{"formula": "NiAs-type PtBi", "sg": "P63/mmc", "xc": "DFT-r2SCAN", "resistivity at 300 K of a square wire 8 nm wide in r2SCAN [μΩ cm]": 22.0}